Computed values

* nonpolar o-phase (Pbcn) Hf₀.₅Zr₀.₅O₂ (111) film with 5 layers of metal ions and vacuum on both sides, Miller indices referred to a 4.9 × 5.7 × 5.2 Å cell, alternating Hf and Zr planes, under -1.5% biaxial strain, clean surfaces: r²SCAN+rVV10 (remark: not checked against measurements) energy of the equally strained crystal that it was cut from relative to the bulk monoclinic (P21/c) phase without strain 146.1 meV per cation